Calculated properties

## dissociation step *CHNH₂ → *NH₂ + *CH on the (0001) facet of Ti₅Si₃ terminated by both Si and Ti
rev-vdW-DF2 results
remark: the program warned about an electronic state
r(C···N) of the scissile bond in the transition structure: 2.05 Å
TS imaginary mode frequency with a frozen slab (absolute value): 395 1/cm
transition-state net Bader charge of the adsorbate: -1.22 e
zero-point energy contribution to the forward activation barrier: -0.12 eV

## amorphous oxide of In and Zn in the atomic ratio 1:2, O atom (bonded to 2 In and 1 Zn; to 2 In and 2 Zn without the defect; 2.64 Å from the defect) at interstitial H (charge -1; as H on metal; nearest metals Zn at 1.7 Å, In at 2.0 Å, Zn at 2.7 Å, In at 2.8 Å and Zn at 2.9 Å)
r2SCAN meta-GGA results
remark: such values missed their lab check; a learned potential made the glass; usually not the lowest form at this charge; includes a lasting rearrangement of the glass; the sign means little, as η is near 1
¹⁷O quadrupole coupling C_Q (eQV_zz/h): -4.23 MHz
η (EFG): 0.99

## 4H-silicon carbide, scandium–carbon complex (Sc_Si–Cᵢ), lowest-energy configuration for each charge state
HSE06 hybrid DFT results
remark: not checked against measurements
relaxation volume of the defect with charge +1, electron chemical potential at the VBM: 19.2 Å^3
relaxation volume in charge state +1 with the Fermi level at the conduction band minimum: 19.6 Å^3
rate of change of the formation energy with equibiaxial tensile strain in (001), charge +1, Fermi level at the top of the valence band: -774 meV/%
minimum ∂E_form/∂ε over orientations, uniaxial tension along [100] with lateral relaxation, charge state +1, Fermi level at Ev: -344 meV/%
formation energy change per unit tensile strain under [100] uniaxial stress, highest value over orientations, q = +1, EF at the valence band maximum: -231 meV/%

## 3C-gallium(III) phosphide, silver on the gallium site (AgGa), lowest-energy configuration for each charge state
r2SCAN meta-GGA results
remark: not checked against measurements
relaxation volume of the defect with charge -1, electron chemical potential at the VBM: 4.0 Å^3
relaxation volume in charge state -1 with the Fermi level at the conduction band minimum: 7.0 Å^3
rate of change of the formation energy with equibiaxial tensile strain in (001), charge -1, Fermi level at the top of the valence band: -25 meV/%
minimum ∂E_form/∂ε over orientations, uniaxial tension along [110] with lateral relaxation, charge state -1, Fermi level at Ev: -12 meV/%
formation energy change per unit tensile strain under [110] uniaxial stress, highest value over orientations, q = -1, EF at the valence band maximum: -12 meV/%

## antipolar orthorhombic (Pbca) ZrO2 with Ce on 12.5% of the cation sites, clamped to the polar phase's (001) plane at +2% biaxial strain, in its own lowest orientation, one quasi-random Zr28Ce4O64 cell
DFT-LDA results
remark: not checked against measurements
shortest pseudocubic lattice parameter: 4.961 Å
intermediate pseudocubic lattice constant: 5.169 Å
largest pseudocubic lattice parameter: 5.348 Å

## zincblende cadmium telluride, hydrogen at an interstitial site (Hᵢ), N↑ − N↓ equivalent to 1 μB at q = 0 and 0 μB at q = -1
DD-r²SCAN results
remark: one charge is never the lowest (negative U); one vibration describes it poorly; such barriers missed their lab check, and real ones can be far lower
classical electron-capture energy barrier from the crossing of the configuration-coordinate curves, initial charge 0: 0.60 eV

## zinc-blende GaAs (F-43m), Ni on Ga's site, neutral, 3 unpaired electrons, 1e20 defects/cm³
PBEsol (partly with r²SCAN force constants) + T-matrix and Boltzmann transport results
remark: the same calculation in r2SCAN missed its lab check; leaves out scattering by the defect's spin or reorientation; from a small supercell, whose images affect the defect strongly; sensitive to a small gap between the defect's levels
κL at 200 K: 42.9 W m-1 K-1
κL at 400 K: 21.6 W m-1 K-1
κL at 600 K: 14.1 W m-1 K-1

## monoclinic (P21/c) HfO2 with Lu on 6.25% of the cation sites and compensating vacancies on 1.56% of the O sites, clamped to the polar phase's (001) plane at -2% biaxial strain, in its own lowest orientation, one quasi-random Hf30Lu2O63 cell
HSE06 on r²SCAN+rVV10 geometries results
remark: not checked against measurements
film energy relative to the polar orthorhombic phase (Pca2_1) film: -46.6 meV per formula unit

## bare Ru(0001), band of the C-H stretch of CH bonded to two C and Ru (the lower in wavenumber of 2 such; one mode per cell) at the reacting site after the step Cu(acac)2 → Cu(acac)* + acac*, 1.0 nm² cell
r²SCAN+rVV10 results
remark: such values missed their lab check in r2SCAN+rVV10; the product may have lower forms
harmonic frequency ω: 3080 1/cm
anharmonic wavenumber estimated from a Morse potential: 2948 1/cm
harmonic wavenumber ν̃ of the deuterated analogue (D instead of H): 2267 1/cm

## cubic BAs (F-43m), Cl migration by the interstitial mechanism, path: the lowest for long-range travel, charge -1
HSE06 hybrid DFT results
remark: not checked against measurements
minimum eigenvalue of ΔPij = Pij(saddle) − ⟨Pij(ground state)⟩, averaged over orientations, P being the elastic dipole tensor (positive for expansion): -12.9 eV
intermediate principal value of the saddle-point elastic dipole tensor relative to the orientation-averaged ground state (positive = expansive): 4.1 eV
max. principal value of the migration dipole tensor, transition state minus orientational average of the ground state (> 0 for expansion): 5.2 eV

## Ga_Si defect 3.4 Å beneath the Si/Ti-terminated (210) surface of TiSi, b shortest, a longest axis (b < c < a)
RPBE on rescaled rev-vdW-DF2 geometries results
remark: the same calculation in rev-vdW-DF2 missed its lab check on pure metals
substitution energy E_sub with GaH₃ gas minus 3/2 H₂ as the Ga reservoir and solid Si as the Si reservoir: -0.43 eV
segregation energy E_seg with respect to the same type of site at a depth of 5.0 Å (negative if this site is favoured): 0.08 eV

## wurtzite AlN (P63mc), Ca on Al's site next to Ti on Al's site, charge +1, spin 1/2, about C1 symmetry, nucleus: Ti with 4 N at 1.85 to 1.93 Å, part of the defect, 4.76 Å from the atom with the most spin
r²SCAN on HSE06 geometries results
remark: transition-metal guests' couplings missed their lab check; in a test radical the isotropic part was over 25% off the all-electron value
isotropic hyperfine parameter a for ⁴⁷Ti: -0.03 MHz
axial component of the ⁴⁷Ti hyperfine tensor, (A∥ − a_iso)/2: -0.04 MHz